DFT results

Within r2SCAN, NiMnSe3 (space group R-3) is found to have a Ni 3d contribution to N(EF) in states per eV per Ni atom of 0.15, a Mn 3d contribution to N(EF) in states per eV per Mn atom of 0.14 and a Se 4p contribution to N(EF) in states per eV per Se atom of 0.16.
Within r2SCAN, Mg2RhAg (space group P4/mmm) is found to have a Rh 4d contribution to N(EF) in states per eV per Rh atom of 0.46 and an Ag 4d contribution to N(EF) in states per eV per Ag atom of 0.045.
Within r2SCAN, Pd₂₁Mg₂P₆ (space group No. 225) is found to have a Pd 4d contribution to N(EF) in states per eV per Pd atom of 0.21 and a P 3p contribution to N(EF) in states per eV per P atom of 0.24.
ordered AgIn₀.₅Ga₀.₅ (space group No. 166) was studied in r2SCAN, where its Ag 4d contribution to N(EF) in states per eV per Ag atom equals 0.061, its In 5s contribution to N(EF) in states per eV per In atom equals 0.13, its In 5p contribution to N(EF) in states per eV per In atom equals 0.34, its Ga 4s contribution to N(EF) in states per eV per Ga atom equals 0.12 and its Ga 4p contribution to N(EF) in states per eV per Ga atom equals 0.39.
Within r2SCAN, ZrY₂N₃ (space group No. 139) is found to have an Y 4d contribution to N(EF) in states per eV per Y atom of 0.23, a Zr 4d contribution to N(EF) in states per eV per Zr atom of 0.43 and a N 2p contribution to N(EF) in states per eV per N atom of 0.066.
FeRh14Zn (space group Amm2) was studied in r2SCAN, where its Fe 3d contribution to N(EF) in states per eV per Fe atom equals 0.54, its Rh 4d contribution to N(EF) in states per eV per Rh atom equals 1.23 and its Zn 3d contribution to N(EF) in states per eV per Zn atom equals 0.026.
Within r2SCAN, AuLa₃Ge₃ (space group No. 44) is found to have a La 5d contribution to N(EF) in states per eV per La atom of 0.59, a La 4f contribution to N(EF) in states per eV per La atom of 0.062, an Au 5d contribution to N(EF) in states per eV per Au atom of 0.055, a Ge 4s contribution to N(EF) in states per eV per Ge atom of 0.024 and a Ge 4p contribution to N(EF) in states per eV per Ge atom of 0.16.
Within r2SCAN+rVV10, Ba₄S₃ (space group No. 166) is found to have a Ba 5d contribution to N(EF) in states per eV per Ba atom of 0.42 and a S 3p contribution to N(EF) in states per eV per S atom of 0.020.
Within r2SCAN, GaAu₅Cu₂ (space group No. 139) is found to have a Cu 3d contribution to N(EF) in states per eV per Cu atom of 0.11, an Au 5d contribution to N(EF) in states per eV per Au atom of 0.097, a Ga 4s contribution to N(EF) in states per eV per Ga atom of 0.12 and a Ga 4p contribution to N(EF) in states per eV per Ga atom of 0.45.
ordered Mg₂.₅Zn₀.₅Cu₂ (space group No. 123) was studied in r2SCAN, where its Cu 3d contribution to N(EF) in states per eV per Cu atom equals 0.053 and its Zn 3d contribution to N(EF) in states per eV per Zn atom equals 0.004.
V₅As₄ (space group No. 87) was studied in r2SCAN, where its V 3d contribution to N(EF) in states per eV per V atom equals 0.76, its As 4s contribution to N(EF) in states per eV per As atom equals 0.008 and its As 4p contribution to N(EF) in states per eV per As atom equals 0.093.
Within r2SCAN, Nb₄ZnLi₃O₁₂ (space group No. 1) is found to have a Zn 3d contribution to N(EF) in states per eV per Zn atom of 0.005, a Nb 4d contribution to N(EF) in states per eV per Nb atom of 1.19 and an O 2p contribution to N(EF) in states per eV per O atom of 0.047.
HfSc₄Sb₅ (space group No. 71) was studied in r2SCAN+rVV10, where its Sc 3d contribution to N(EF) in states per eV per Sc atom equals 0.31, its Hf 5d contribution to N(EF) in states per eV per Hf atom equals 0.64, its Sb 5s contribution to N(EF) in states per eV per Sb atom equals 0.002 and its Sb 5p contribution to N(EF) in states per eV per Sb atom equals 0.087.
Within r2SCAN, Mo₅VSi₂ (space group No. 115) is found to have a V 3d contribution to N(EF) in states per eV per V atom of 0.78, a Mo 4d contribution to N(EF) in states per eV per Mo atom of 0.52 and a Si 3p contribution to N(EF) in states per eV per Si atom of 0.12.
Within r2SCAN, Ni₇GeSb₂P₂ (space group No. 139) is found to have a Ni 3d contribution to N(EF) in states per eV per Ni atom of 0.41, a Ge 4s contribution to N(EF) in states per eV per Ge atom of 0.022, a Ge 4p contribution to N(EF) in states per eV per Ge atom of 0.25, a Sb 5s contribution to N(EF) in states per eV per Sb atom of 0.079, a Sb 5p contribution to N(EF) in states per eV per Sb atom of 0.34 and a P 3p contribution to N(EF) in states per eV per P atom of 0.30.
Within r2SCAN, Nb₂ScBa₃O₉ (space group No. 164) is found to have a Ba 5d contribution to N(EF) in states per eV per Ba atom of 0.058, a Sc 3d contribution to N(EF) in states per eV per Sc atom of 0.39, a Nb 4d contribution to N(EF) in states per eV per Nb atom of 1.25 and an O 2p contribution to N(EF) in states per eV per O atom of 0.043.